At the r²SCAN+rVV10 level, a (100) slab of SrPb2F6 (space group Immm) (film thickness 8.3 Å) shows an E_vac − E_VBM of 6.48 eV. At the DD-RSH-CAM level, Al2TaNbO8 (space group Cm) shows a theoretical maximum bandgap in the neighbourhood of the Fermi energy of 6.974 eV and a theoretical ε(lowest unoccupied) − ε(highest occupied) of 6.974 eV. At the DFT-PBEsol level, a (001) slab of Fe4Pd4Ni (space group I4/mmm) (film thickness 3.6 Å) shows a surface energy σ of 2.13 J m-2. At the DFT (r2SCAN) level, Hf4AuGeN2 (space group P-6m2) shows a volume of 15.5 Å3/atom. At the SOGGA level, neutral Sr on the Rh site (Sr_{Rh}) in SrRhNiGa2 (space group I-4m2) (25 atoms per supercell) shows an average DOS within approximately ±0.4 eV of the Fermi level of 0.569 states/eV per atom. According to DFT (r2SCAN), a Rh-on-Ru substitution (Rh_{Ru}) in K2NiF4-type Sr2RuO4 (1 out of 5) (remark: doubtful: the cells may be in different spin or electronic states, so their differences needn't come from the stated change) has an energy of substitution of -0.33 eV. At the DFT-PBEsol level, P substituting for As (next to 2 Si) in Ba3Si2As4 (space group C2/c) (1 in 16) shows an energy of substitution of -0.10 eV. At the hybrid DFT (HSE06) level, the (010) surface of Cd4ZnS4Se (space group Imm2) (8.1 Å film) shows a surface energy σ of 0.37 J m-2.